{"formula": "rhombohedral boron oxide (B2O3)", "sg": "R3, no. 146", "xc": "r2SCAN+rVV10", "mass density [g/cm^3]": 1.39, "energy relative to competing phases [meV atom⁻¹]": 78, "E_coh per atom [eV/atom]": 6.73, "observed": "B2O3 (amorphous): density = 1.8 g/cm³ (ambient conditions); B2O3 (phase not stated): cohesive energy = 3145.7 kJ/mol (298.15 K, enthalpy of atomisation at 298 K)"}
{"formula": "rhombohedral Al2CrLi5Nb2O10", "sg": "R-3m, no. 166", "xc": "DFT (r2SCAN)", "mass density [g/cm^3]": 4.61, "energy relative to competing phases [meV atom⁻¹]": 9, "E_coh per atom [eV/atom]": 5.70}
{"formula": "monoclinic Ba3Bi4Sn3", "sg": "Cm, no. 8", "xc": "DFT (r2SCAN)", "mass density [g/cm^3]": 7.32, "energy relative to competing phases [meV atom⁻¹]": 72, "E_coh per atom [eV/atom]": 3.12, "DOS at E_F [per eV per atom]": 0.35}
{"formula": "orthorhombic Ge3Pd2Ta", "sg": "Pmn21, no. 31", "xc": "DFT (r2SCAN)", "mass density [g/cm^3]": 10.05, "energy relative to competing phases [meV atom⁻¹]": 197, "E_coh per atom [eV/atom]": 4.83, "DOS at E_F [per eV per atom]": 0.38}
{"formula": "AlNO4", "sg": "P-1", "xc": "r2SCAN+rVV10", "mass density [g/cm^3]": 2.58, "energy relative to competing phases [meV atom⁻¹]": 67, "E_coh per atom [eV/atom]": 4.78}
{"formula": "cubic boron nitride", "xc": "DFT (r2SCAN)", "mass density [g/cm^3]": 3.50, "observed": "density = 3.5 g/cm³ (cubic, 298 K)"}
{"formula": "TbCrO3", "sg": "Pnma", "xc": "DFT (r2SCAN)", "mass density [g/cm^3]": 7.83, "energy relative to competing phases [meV atom⁻¹]": -72}
{"formula": "triclinic Mo3O5", "sg": "P-1, no. 2", "xc": "r2SCAN+U", "mass density [g/cm^3]": 6.42, "energy relative to competing phases [meV atom⁻¹]": 64}
{"formula": "trigonal Co3H2", "sg": "P-31c, no. 163", "xc": "DFT (r2SCAN)", "mass density [g/cm^3]": 8.29, "energy relative to competing phases [meV atom⁻¹]": 78, "E_coh per atom [eV/atom]": 3.69, "DOS at E_F [per eV per atom]": 0.48}
{"formula": "orthorhombic B3BaIr5", "sg": "Fmmm, no. 69", "xc": "DFT (r2SCAN)", "mass density [g/cm^3]": 13.48, "energy relative to competing phases [meV atom⁻¹]": 23, "E_coh per atom [eV/atom]": 6.64, "DOS at E_F [per eV per atom]": 0.38}
{"formula": "Cr2Cu5Ga3", "sg": "P21/m", "xc": "DFT (r2SCAN)", "mass density [g/cm^3]": 8.19, "energy relative to competing phases [meV atom⁻¹]": 30}
{"formula": "orthorhombic AuHfNaO3", "sg": "Pmma, no. 51", "xc": "DFT (r2SCAN)", "mass density [g/cm^3]": 8.33, "energy relative to competing phases [meV atom⁻¹]": 283, "E_coh per atom [eV/atom]": 5.37}
{"formula": "orthorhombic copper pyrophosphate (Cu2P2O7)", "sg": "Fdd2, no. 43", "xc": "DFT (r2SCAN)", "mass density [g/cm^3]": 4.20, "energy relative to competing phases [meV atom⁻¹]": 13, "E_coh per atom [eV/atom]": 4.93, "observed": "Cu2P2O7 (C2/c): density = 4.15 g/cm³"}
{"formula": "orthorhombic Ga3O6Y", "sg": "Pna21, no. 33", "xc": "DFT (r2SCAN)", "mass density [g/cm^3]": 5.28, "energy relative to competing phases [meV atom⁻¹]": 89, "E_coh per atom [eV/atom]": 5.46}
{"formula": "Bi2O3", "sg": "C2/c", "xc": "DFT (r2SCAN)", "mass density [g/cm^3]": 9.74, "energy relative to competing phases [meV atom⁻¹]": 95, "E_coh per atom [eV/atom]": 3.81, "observed": "Bi2O3 (P21/c): cohesive energy = 1735.6 kJ/mol (298 K, enthalpy of atomisation at 298.15 K); Bi2O3 (monoclinic, P21/c): density = 9.04 g/cm³"}
{"formula": "tetragonal thorium nitride iodide (ThNI)", "sg": "P4/nmm, no. 129", "xc": "vdW-DF-cx", "mass density [g/cm^3]": 8.13, "energy relative to competing phases [meV atom⁻¹]": -339}
{"formula": "Li2Fe2Os2O9", "sg": "P-3c1", "xc": "DFT (r2SCAN)", "mass density [g/cm^3]": 7.12, "E_coh per atom [eV/atom]": 5.06}
{"formula": "rhombohedral Cu4Si3", "sg": "R-3m, no. 166", "xc": "DFT (r2SCAN)", "mass density [g/cm^3]": 5.63, "energy relative to competing phases [meV atom⁻¹]": 167, "E_coh per atom [eV/atom]": 4.12, "DOS at E_F [per eV per atom]": 0.18}
{"formula": "monoclinic NbO6SrW", "sg": "P21/c, no. 14", "xc": "DFT (r2SCAN)", "mass density [g/cm^3]": 6.54, "energy relative to competing phases [meV atom⁻¹]": 46, "E_coh per atom [eV/atom]": 6.53}
{"formula": "tetragonal C8MnTi5V2", "sg": "I4/mmm, no. 139", "xc": "DFT (r2SCAN)", "mass density [g/cm^3]": 5.31, "energy relative to competing phases [meV atom⁻¹]": 69, "E_coh per atom [eV/atom]": 6.76, "DOS at E_F [per eV per atom]": 0.29}
{"formula": "AuScO", "sg": "P-1", "xc": "DFT (r2SCAN)", "mass density [g/cm^3]": 9.69, "energy relative to competing phases [meV atom⁻¹]": 94, "E_coh per atom [eV/atom]": 5.79, "DOS at E_F [per eV per atom]": 0.19}
{"formula": "AgTiVO5", "sg": "Cc", "xc": "r2SCAN+rVV10", "mass density [g/cm^3]": 4.66, "energy relative to competing phases [meV atom⁻¹]": 26, "E_coh per atom [eV/atom]": 5.83}
{"formula": "cubic Ni3S4Zn", "sg": "Pm-3n, no. 223", "xc": "r2SCAN+rVV10", "mass density [g/cm^3]": 5.10, "energy relative to competing phases [meV atom⁻¹]": 306, "E_coh per atom [eV/atom]": 3.91, "DOS at E_F [per eV per atom]": 0.19}
{"formula": "monoclinic BiCl8Sb", "sg": "P2, no. 3", "xc": "rev-vdW-DF2", "mass density [g/cm^3]": 3.44, "energy relative to competing phases [meV atom⁻¹]": 31}